Calculated properties

slab model of the monoclinic HfO2 (110) surface (P21/c, free-standing, 8 cation layers), 2-by-1 cell, both faces clean by r2SCAN+rVV10 (remark: not checked against measurements) => surface excess stress parallel to the cell edge of length 10.50 Å (positive values indicate tension) -2.41 N/m, surface stress perpendicular to the 10.50 Å cell edge (tensile positive) 1.70 N/m, unsigned shear surface stress along the cell's 10.50 Å side 0.23 N/m